Calculated properties

Task: estimate the PBEsol on rescaled r²SCAN geometries result for NiSi [Pnma].
Answer: DOS_bulk(E_F) 0.258 states/(eV atom)

Q: What does PBEsol on rescaled r²SCAN geometries give for Al [Fm-3m]?
A: The DOS_bulk(E_F) is 0.405 states/(eV atom).